Calculated properties

TeAsI [Pm], Pm-ordered, unlike-pair fraction 67%; DFT-LDA (remark: doubtful: it includes the strain energy of another functional's geometry); energy relative to the P21/m order: 154.8 meV/atom
SbSeCl [C2]; HISS+SOC (remark: doubtful: it includes the strain energy of another functional's geometry); energy relative to the P21/m order: 79.25 meV/atom
CdSnSTe [R3m]; r²SCAN (remark: doubtful: it includes the strain energy of another functional's geometry); energy relative to the P21/m order: -0.264 meV/atom
BiSbSe₃ [Pm]; MACE-MPA-0 (machine-learned potential); energy relative to the P21/m order: -2.869 meV/atom